Simulation summary

Q: What does r²SCAN give for Y7ScO12 (space group C2/c)?
A: The ∂E_g/∂p is 20.7 meV/GPa, the calculated volumetric deformation potential of the energy gap is -3.12 eV, the calculated V(∂E_g^dir/∂V) is -3.26 eV and the bulk modulus of elasticity is 151 GPa.

Task: estimate the r2SCAN+rVV10 result for the cesium copper osmium bromide CsCuOsBr6 (space group P312).
Answer: Cu local moment 0.32 μ_B, Os local moment 0.94 μ_B and Br local moment 0.06 μ_B